First-principles data

- InP (space group F-43m), Sb on P's site at the In core of the 90° Shockley partial, Burgers vector 1/6⟨112⟩, line along ⟨110⟩, glide plane (111), core structure: glide set, with the double-period reconstruction, one defect per 16.7 Å of line: HSE06 on r2SCAN geometries (remark: the same calculation in r2SCAN missed its lab check in Si; the core shifts or is rebuilt, so it depends on the defects' spacing) dislocation binding energy of the defect with charge 0, positive if attractive 0.56 eV
- wurtzite CdSe (space group P6_3mc, No. 186), Nb_Cd defect: DD-RSH-CAM ZPL of the conduction-band-to-defect transition (initial charge state +2) 1.38 eV, E_rel (e⁻ capture at q = +2) 0.34 eV, mean phonon energy of the q → q − 1 electron-capture transition with q = +2 24 meV, lower-bound Huang-Rhys factor for capture of an electron by the defect with charge +2 13.9, classical electron capture barrier ΔEb (initial charge +2) 0.81 eV, emission peak energy for radiative electron capture in charge state +2 1.04 eV
- a-In–Ga–Zn–O with cation ratio In:Ga:Zn = 3:2:1, O atom (bonded to 3 In and 1 Zn; 2.82 Å from the defect) at interstitial H (charge -1; as a hydroxyl; nearest metals Ga at 2.5 Å, In at 2.7 Å, In at 2.9 Å, In at 2.9 Å and In at 3.0 Å): LAK on r2SCAN geometries (remark: such values missed their lab check; a learned potential made the glass; it may ionize in a larger cell; metals trap two of the electrons, and in HSE06 such forms are almost never as stable as charge +1; includes a lasting rearrangement of the glass) ¹⁷O quadrupole coupling constant (C_Q) -2.54 MHz
- amorphous In-Ga-Zn oxide (In:Ga:Zn = 2:1:3), O atom (neighbours Zn at 1.94 Å (which has 5 O), Zn at 2.01 Å (4 O), In at 2.21 Å (6 O), In at 2.21 Å (5 O); 3.73 Å from the defect) at an O vacancy (charge 0; the missing O was bonded to 1 Ga and 3 Zn; nearest metals Ga at 1.6 Å, Zn at 1.7 Å, Zn at 1.9 Å, Zn at 2.4 Å and Zn at 3.4 Å): r2SCAN meta-GGA (remark: not checked against measurements; a learned potential made the glass; with the core hole its sign may differ) O 1s binding energy shift in the initial-state approximation, relative to the O mean in the pristine film -0.10 eV, initial-state contribution to the O 1s binding energy shift, referenced to the same atom with no defect present 0.30 eV